| compound | system | method | remark | isotropic hyperfine constant a(²⁹Si) [MHz] | b(²⁹Si) (A∥ = a + 2b) [MHz] |
|---|---|---|---|---|---|
| silicon | Mn_i defect, charge +1, spin 2, about C3v symmetry, nucleus: Si with 4 Si at 2.36 to 2.41 Å and 1 Mn at 2.73 Å, 2.73 Å from the atom with the most spin, mean of 3 alike | HSE06 | the isotropic part lacks core polarization | -3.85 | -1.56 |
| 4H-silicon carbide | Cl_C-O_i associate, 4H polytype, charge 0, spin 1/2, on the quasi-cubic site of C, about Cs symmetry, nucleus: Si with 4 C at 1.87 to 1.89 Å, 4.83 Å from the atom with the most spin, mean of 2 alike | PBEsol on HSE06 geometries | the isotropic part lacks core polarization | -26.9 | -1.26 |